Computed values

SevenNet-l3i5 (machine-learned potential) gives a neutral sulfur self-interstitial in Zn6S5Se (P1, No. 1) (36-atom host supercell, chemical potentials taken from the elemental phases) a formation energy of 1.97 eV.

MS1 predicts that neutral hydrogen in an interstitial position in BaIrGa2 (P63/mmc, No. 194) (32-atom host supercell, chemical potentials taken from the elemental phases) (remark: doubtful: it includes the strain energy of another functional's geometry) has a formation energy of -0.48 eV.

r²SCAN gives a neutral Y-on-Mg antisite (site 2 of 2) in CaMg6Y (P4/mmm) (32-atom cell, from the pure elements) a formation energy of 0.24 eV.

r²SCAN gives a neutral titanium-on-scandium antisite in ScTi2Ir9 (P4/mmm, No. 123) (48-atom host supercell, chemical potentials taken from the elemental phases) a formation energy of -0.50 eV.

r²SCAN predicts that a neutral gold vacancy defect in PtPd3Au2 (P4/mmm, No. 123) (24-atom host supercell, chemical potentials taken from the elemental phases) has a formation energy of 1.28 eV.

HSE predicts that a neutral tin vacancy defect in Ag4SnBi (F-43m, No. 216) (24-atom host supercell, chemical potentials taken from the elemental phases) (remark: doubtful: it includes the strain energy of another functional's geometry) has a formation energy of 0.47 eV.

optB88-vdW predicts that a neutral carbon self-interstitial in Ta2Mo3CrC6 (P3m1, No. 156) (48-atom host supercell, chemical potentials taken from the elemental phases) (remark: doubtful: it includes the strain energy of another functional's geometry) has a formation energy of 0.70 eV.

OFR2 predicts that a neutral zirconium-on-titanium antisite (site 1 of 3) in Zr2Ti3NbN6 (Pm, No. 6) (24-atom host supercell, chemical potentials taken from the elemental phases) (remark: doubtful: it includes the strain energy of another functional's geometry) has a formation energy of 0.03 eV.

HSE gives a neutral cadmium vacancy defect (next to 3 S and 1 Te) in ordered CdS0.5Te0.5 (Pmn21, No. 31) (32-atom host supercell, chemical potentials taken from the elemental phases) (remark: doubtful: it includes the strain energy of another functional's geometry) a formation energy of 4.09 eV.

GGA-PBEsol gives a neutral Ge vacancy (site 2 of 5) in Si6Ge5Sn (Pm) (24-atom cell, from the pure elements) a formation energy of 1.61 eV.

r²SCAN+rVV10 gives a neutral gallium self-interstitial in Cr3GaTiSe8 (R3m, No. 160) (26-atom host supercell, chemical potentials taken from the elemental phases) (remark: doubtful: it includes the strain energy of another functional's geometry) a formation energy of 1.01 eV.

r²SCAN predicts that neutral hydrogen in an interstitial position in FeCo2PtN (P4/mmm, No. 123) (30-atom host supercell, chemical potentials taken from the elemental phases) has a formation energy of 0.44 eV.

GGA-PBEsol predicts that a neutral tantalum vacancy defect (site 4 of 5) in ordered Ta7W0.5Mo0.5 (P4/mmm, No. 123) (32-atom host supercell, chemical potentials taken from the elemental phases) has a formation energy of 3.29 eV.

r²SCAN predicts that a neutral carbon vacancy defect (site 2 of 6) in ordered W0.5Mo0.5Si2C3 (P3m1, No. 156) (48-atom host supercell, chemical potentials taken from the elemental phases) has a formation energy of 2.30 eV.

HSE predicts that a neutral O interstitial in CaMgLa2 (P4mm) (32-atom cell, from the pure elements) (remark: doubtful: it includes the strain energy of another functional's geometry) has a formation energy of -5.43 eV.

r²SCAN predicts that a neutral As vacancy in Ga2NAs (R3m) (28-atom cell, from the pure elements) has a formation energy of 0.55 eV.

PET-MAD-S 1.6 (machine-learned potential) gives neutral carbon in an interstitial position in ordered W0.375Mo0.625 (Im-3m, No. 229) (32-atom cell, W-rich growth conditions) a formation energy of 1.84 eV.

GGA-PBEsol gives a neutral zinc vacancy defect (9-fold site) in SrMg6Zn4 (P-6m2, No. 187) (33-atom host supercell, chemical potentials taken from the elemental phases) a formation energy of 0.71 eV.

PET-OMat-S (machine-learned potential) predicts that a neutral manganese-on-titanium antisite in InMnTiS3 (Cmcm, No. 63) (36-atom host supercell, chemical potentials taken from the elemental phases) (remark: not the ground state) has a formation energy of 2.43 eV.

GGA-PBEsol predicts that a neutral tellurium-on-molybdenum antisite (site 1 of 2) in BaMo6Te6 (P-6, No. 174) (26-atom host supercell, chemical potentials taken from the elemental phases) has a formation energy of 2.30 eV.

PET-OMAD-S (machine-learned potential) predicts that a neutral titanium vacancy defect (site 2 of 2) in Ti4AgAl5 (P4/mmm, No. 123) (40-atom host supercell, chemical potentials taken from the elemental phases) has a formation energy of 2.00 eV.

r²SCAN predicts that a neutral copper vacancy defect in HfPd2Cu (P4/mmm, No. 123) (32-atom host supercell, chemical potentials taken from the elemental phases) has a formation energy of 0.76 eV.

HSE06+D3(BJ) gives a neutral selenium vacancy defect (site 4 of 4) in ordered ZrS0.4Se1.6 (C2/m, No. 12) (30-atom host supercell, chemical potentials taken from the elemental phases) (remark: doubtful: it includes the strain energy of another functional's geometry) a formation energy of 3.92 eV.

r²SCAN gives neutral carbon in an interstitial position in Cr3As (Pm-3n, No. 223) (32-atom host supercell, chemical potentials taken from the elemental phases) (remark: doubtful) a formation energy of 4.05 eV.